- InSb (space group F-43m) doped with 2.3×10²⁰ cm⁻³ Te occupying 1.56% of the Sb sublattice, periodic array of neutral dopants, at the undoped r2SCAN+rVV10 lattice, no spin-orbit coupling: DFT (r2SCAN) (remark: not checked against measurements) Fermi level above the conduction band edge (undoped host with as many electrons in rigid bands) 0.842 eV, density of states at the Fermi level (undoped host with as many electrons in rigid bands) 1.9e+21 per eV per cm³
- alpha-gallium oxide, Mg at an interstitial site, charge +2, no free-carrier scattering, 1e20 defects/cm³, 300 K, relaxation-time approximation: PBEsol (partly with r2SCAN force constants) + T-matrix and Boltzmann transport (remark: the same calculation in r2SCAN missed its lab check on dopants that give free carriers; the defect's scattering is probably a little low) phonon frequency (below which 50% of the heat is carried) 2.2 THz, phonon mean free path (below which 50% of the heat is carried) 60 nm
- orthorhombic HfO₂ (hafnium oxide) (Pca2₁), Sr–F complex (Sr_Hf–F_O), charge 0, spin 1/2, on the O site with 3 Hf at a mean 2.10 Å, about C1 symmetry, nucleus: O with 1 O at 2.07 Å, 2 Hf at 2.08 Å and 1 Sr at 2.33 Å, with the most spin: hybrid DFT (HSE06) (remark: this charge is never the stable one; the electron may be partly the host's own) isotropic ¹⁷O hyperfine coupling a -56.0 MHz, axial ¹⁷O hyperfine coupling b (A∥ = a + 2b) -96.6 MHz, quadrupole coupling eQVzz/h of ¹⁷O -9.94 MHz, field-gradient asymmetry η 0.39, net spin on the atom (in its Voronoi cell) 0.595 electrons, net s spin on the atom (in its PAW sphere) 0.011 electrons
- an O vacancy near the interface of amorphous La2O3 on amorphous HfO2, 5.7 Å into the amorphous La2O3 from interface 1, at a site bonded to 4 La: hybrid DFT (HSE06) (remark: one site in one model; this method missed its lab check) isotropic La-139 hyperfine coupling of the atom with the most spin (charge state +1) 469.8 MHz
- monoclinic P21/c Hf₀.₇₅Zr₀.₂₅O₂ with 12.5% cation-site Y doping and 3.12% of O sites vacant for charge compensation, stress-free, one quasi-random Hf21Zr7Y4O62 cell: hybrid DFT (HSE06) (remark: not checked against measurements) mean optical permittivity 4.20
- amorphous In-Ga-Zn-O (In:Ga:Zn = 1:3:2), hydroxyl's O at an O vacancy holding two H (charge +2): DFT (r2SCAN) (remark: such values missed their lab check; a learned potential made the glass; some sites include a lasting rearrangement of the glass) size of the quadrupole coupling C_Q of ¹⁷O (mean over 8 sites) 6.33 MHz, size of the quadrupole coupling C_Q of ¹⁷O (lowest of 8 sites) 3.51 MHz, size of the quadrupole coupling C_Q of ¹⁷O (highest of 8 sites) 7.78 MHz, scatter (1σ) of the size of the quadrupole coupling C_Q of ¹⁷O (over 8 sites) 1.31 MHz
- indium zinc oxide (amorphous, 1 In per 2 Zn), O atom (bonded to 4 Zn at 1.93 to 2.03 Å), defect-free, quenched sample 3: LAK on r2SCAN geometries (remark: such values missed their lab check; a learned potential made the glass) quadrupole coupling C_Q of ¹⁷O 1.18 MHz
- amorphous In-Ga-Zn-O (In:Ga:Zn = 3:1:1), In atom (bonded to 6 O; 2.88 Å from the defect) at interstitial H (charge -1; as H on metal; nearest metals In at 1.7 Å, Ga at 2.4 Å, Ga at 2.9 Å, In at 2.9 Å and In at 3.2 Å): LAK on r2SCAN geometries (remark: such values missed their lab check, which had only other elements; a learned potential made the glass; usually not the lowest form at this charge) quadrupole coupling C_Q of ¹¹⁵In 275 MHz
- clean (101̄0) facet of AlN, ordered monolayer of the thiol C4H10S (R-SH → RS* + H*, R = butyl, H* on a surface anion), 4.32 molecules per nm², 2 per cell: rev-vdW-DF2 (remark: not checked against measurements) reaction energy per molecule (from the uncoated surface and the gas, negative if favourable) -3.21 eV, reaction energy per area (from the uncoated surface and the gas, negative if favourable) -13.9 eV/nm²
- Mo(OH)Cl₄* → MoCl₄* + OH* on Si-terminated Mo₅Si₃(110): harmonic transition-state theory on RPBE//rev-vdW-DF2 log10 of the forward rate constant in s⁻¹ (200 °C) 11.5, log10 of the forward rate constant in s⁻¹ (300 °C) 11.9, log10 of the forward rate constant in s⁻¹ (400 °C) 12.1
- bare Ta(110) slab, surface Ta atom (bonded to 10 Ta, and to Cl of the adsorbate; level with the adsorbate-free surface's top heavy atom; one of 4 alike) beside the adsorbed product of the step HfCl4 → HfCl3* + Cl*, coverage 0.81 per nm²: r2SCAN on r2SCAN+rVV10 geometries (remark: the product may have lower forms) Bader charge of Ta (ground state) 0.07 e, Bader charge of Ta (with the core hole, counting its charge) -0.62 e
- cubic MgO (magnesium oxide) (Fm3̄m), Na–N complex (Na_Mg–N_O), charge +1, spin 1/2, about Cs symmetry, nucleus: Mg with 6 O at 2.04 to 2.26 Å, 3.01 Å from the atom with the most spin, mean of 2 alike: r2SCAN on HSE06 geometries (remark: this charge is never the stable one; the isotropic part lacks core polarization) isotropic ²⁵Mg hyperfine coupling a -1.88 MHz, axial ²⁵Mg hyperfine coupling b (A∥ = a + 2b) -0.34 MHz
- zinc-blende GeSi (F-43m), Co on Ge's site, ordered model, neutral, 1 unpaired electron, 1e20 defects/cm³: r2SCAN + T-matrix and Boltzmann transport (remark: this method missed its lab check; leaves out scattering by the defect's spin or reorientation; rough, as its electronic state depends on the k-points; the real, disordered material conducts heat much less well) lattice thermal conductivity at 200 K 41.7 W/(m K), lattice thermal conductivity at 400 K 27.9 W/(m K), lattice thermal conductivity at 600 K 22.1 W/(m K)
- Ni at the (10-13)[1-210] symmetric tilt grain boundary in hcp Ru, most stable site, one solute atom per 0.67 nm²: DFT (r2SCAN) shortest Ni-Ru distance from the solute 2.49 Å, Bader charge of the Ni solute 0.00 e, Voronoi volume of the Ni solute 13.6 Å³
- indium gallium oxide (amorphous, 3 In per 1 Ga), O atom (bonded to 2 In and 1 Ga at 1.92 to 2.17 Å), defect-free, quenched sample 5: LAK on r2SCAN geometries (remark: such values missed their lab check; a learned potential made the glass) quadrupole coupling C_Q of ¹⁷O 2.63 MHz
- monoclinic zirconia, Ga–C complex (Ga_Zr–C_O), charge +2, spin 1/2, on the O site with 3 Zr at a mean 2.09 Å, about C1 symmetry, nucleus: Zr with 7 O at 2.05 to 2.28 Å, 3.11 Å from the atom with the most spin: DD-PBE0 on HSE06 geometries (remark: the isotropic part lacks core polarization) axial ⁹¹Zr hyperfine coupling b (A∥ = a + 2b) -1.62 MHz
- bare iridium (111) substrate, band of the antisymmetric C-H stretch of CH2 bonded to C and Ir (one mode per cell) at the reacting site after the step Ru(EtCp)2 → C14H17Ru* + H* (Ru(EtCp)2 dissociates at a C-H bond of an ethyl's CH3), 1.0 nm² cell: r2SCAN+rVV10 (remark: not checked against measurements; the product may have lower forms) infrared intensity (per cell, field normal to the surface) 0.7 km/mol
- the gas-phase dissociative ionization e⁻ + Zr(NMe2)3(O2CH) → Zr(NMe2)3⁺ + O2CH + 2 e⁻: B2GP-PLYP-D3(BJ)//ωB97X-D3(BJ) (remark: not checked against measurements) thermochemical threshold energy at 0 K 11.00 eV
- reaction Ru(acac)2(CO)2* → Ru(acac)(CO)2* + acac* on Al-terminated RuAl(100) precovered with 1.9 acac per nm², 1.61 nm² cell, acac: acetylacetonate: rev-vdW-DF2 (remark: this method missed its lab check on clean surfaces' barriers; an adsorbed state may be short-lived; the barrier may be far too high, as the path may not begin at the reactant's lowest pose) activation barrier from the adsorbed reactant 1.50 eV
- rhombohedral barium titanate, substitutional Sn on the Ti site: DFT (r2SCAN) (remark: this charge state isn't settled) distance from the Sn atom to its nearest neighbour, O (charge +1) 2.06 Å, displacement of the Sn atom from the lattice site (charge +1) 0.11 Å
- O vacancy near the amorphous Al₂O₃/β-Ga₂O₃(2̄01) interface, 1.4 Å into the amorphous Al2O3 from interface 1, at a site bonded to 3 Al, Fermi level at the VBM of β-Ga2O3, against O2 molecules: HISS (remark: one site in one model; a lower structure may be missing; not checked against measurements) formation energy (charge +2) -1.86 eV
- Si3N4 on the polar faces of GaN, Si atom (bonded to 3 N at 1.73 to 1.77 Å and 1 Si at 2.63 Å; 1.3 Å from the defect's centre; 3.3 Å into the amorphous Si3N4 from the interface at the N face (000-1) of GaN) at an N vacancy (charge -1; 4.0 Å into the amorphous Si3N4 from the interface at the N face (000-1) of GaN) in a stack: PBEsol ΔSCF on HSE06 geometries (remark: atoms' shifts narrowly missed their lab check; one small model of the interface; a bond of the stack has broken; the frozen core made Si's shifts 12% too large in test molecules) core-level Si 2p binding-energy shift (relative to the same atom without the defect) -0.54 eV, initial-state part of the Si 2p shift (relative to the same atom without the defect) -0.06 eV, final-state (screening) part of the Si 2p shift (relative to the same atom without the defect) -0.48 eV
- α-AlF₃(112̄0), ligand transfer F* + SiHCl(CH3)2 → Cl* + SiHF(CH3)2, which hands Cl to a top Al atom (originally bonded to 5 F), 1.39 nm² cell: r2SCAN+rVV10 (remark: not checked against measurements; the ligand ends on another atom) reaction energy (from the most strongly bound state found to the separated products) 1.45 eV
- gaseous Rh(Me-amd)(C2H4), name: (N,N'-dimethylacetamidinato)(ethylene)rhodium: G0W0@ωB97X-D3(BJ)//ωB97X-D3(BJ) (remark: not checked against measurements) binding energy of occupied level 1 (counted from the highest, with levels of like energy grouped) 6.9 eV, binding energy of occupied level 2 (counted from the highest, with levels of like energy grouped) 7.9 eV, binding energy of occupied level 3 (counted from the highest, with levels of like energy grouped) 8.0 eV, binding energy of occupied level 4 (counted from the highest, with levels of like energy grouped) 8.7 eV, binding energy of occupied level 5 (counted from the highest, with levels of like energy grouped) 9.7 eV, binding energy of occupied level 6 (counted from the highest, with levels of like energy grouped) 10.7 eV
- aqueous equilibrium [CeF₄(H₂O)₃]⁻ ⇌ [CeF₄(OH)(H₂O)]²⁻ + H₂O + H⁺: r2SCAN-D4/SMD//B3LYP-D4 with no outer waters and a literature proton hydration energy (remark: the same calculation in ωB97M-V/SMD missed its lab check; the method's mean absolute error on like measurements is 4.0 log units; Ce's f orbital was held fixed, which can move it by several kJ/mol) pKa at 25 °C 15.3
- gallium zinc oxide (amorphous, 1 Ga per 5 Zn), Ga atom (bonded to 4 O; 3.59 Å from the defect) at interstitial H (charge -1; as H on metal; nearest metals Zn at 1.7 Å, Zn at 1.8 Å, Zn at 2.8 Å, Zn at 3.3 Å and Zn at 3.4 Å): LAK on r2SCAN geometries (remark: such values missed their lab check; a learned potential made the glass; usually not the lowest form at this charge) quadrupole coupling C_Q of ⁷¹Ga 7.8 MHz
- bare α-Al2O3(1-102), ordered monolayer of the sulfonic acid C18H38O3S (R-SO3H → RSO3* + H*, R = octadecyl, H* on a surface anion), 4.11 molecules per nm², 1 per cell: BEEF-vdW on rev-vdW-DF2 geometries (remark: not checked against measurements) reaction energy per molecule (from the uncoated surface and the gas, negative if favourable) -3.95 eV
- ionization of [WO(C₆H₄O₂)(C₆H₅O₂)(OH)] in water to its conjugate base [WO(C₆H₄O₂)₂(OH)]⁻ and H⁺, ligand, in any protonation state: catecholate: r2SCAN-D4/SMD//B3LYP-D4 with 12 explicit outer waters (remark: the same calculation in ωB97M-V/SMD missed its lab check; the method's mean absolute error on like measurements is 2.6 log units) pKa at 25 °C 1.0
- cubic BAs (F-43m), As on B's site next to interstitial H, charge +1, C3v symmetry, local vibrational mode: the 2nd highest of 2, a bend or wag of H across its bond to As, 2-fold degenerate: PBEsol at r2SCAN's lattice (remark: the cell may be too small) harmonic wavenumber (64-site cell, one k-point) 1087 cm-1
- F diffusion into the Si-terminated hexagonal MoSi₂(101̄1) surface, the most weakly bound atom of an adsorbed layer of 5.6 F atoms/nm² (4 per cell), with the others left on the surface, from its most stable site up to 2.15 Å deep to that 2.15 to 4.3 Å deep: RPBE on rescaled rev-vdW-DF2 geometries (remark: not checked against measurements; metastable, as a structure with a displaced host atom lies lower; the saddle leads to a state with a displaced host atom; not the effective barrier, as the route passes a lower minimum that would trap the atom) energy of the saddle point relative to the starting site (without zero-point energy) 0.25 eV
- interstitial O atom in the vicinity of the a-Al₂O₃/a-SiO₂ interface, 2.7 Å into the amorphous Al2O3 from interface 1, bonded to 1 Al + 1 Si at charge 0, bonded to 3 Al at charge -2: TASK (remark: one site in one model; one charge is only metastable; includes a wider rearrangement of the stack; not converged with the cell's size; its depth differs with its charge; the same calculation in HSE06 missed its lab check) transition level above valence band of amorphous Al2O3 (-1/-2) -0.35 eV
- F-terminated Si(110) (one F per surface Si atom), etch step (*Si)(*SiF)2SiF + F2(g) → (*Si)(*SiF)SiF2 + *SiF2 (F2 breaking the Si-Si chain bond), 1.25 nm² cell: transition-state theory on rev-vdW-DF2//r2SCAN+rVV10 (remark: r2SCAN+rVV10 missed its lab check on barriers; a lower path may exist; for an etchant aimed at that atom, though a free one may go elsewhere) log10 of the rate of crossing the barrier in s⁻¹ (from the gas at 1 Torr, per free site, 25 °C) 3.5, log10 of the rate of crossing the barrier in s⁻¹ (from the gas at 1 Torr, per free site, 250 °C) 3.5, log10 of the rate of crossing the barrier in s⁻¹ (from the gas at 1 Torr, per free site, 600 °C) 3.6, log10 of the rate constant of crossing the barrier in s⁻¹ (from the adsorbed state, 25 °C) 11.3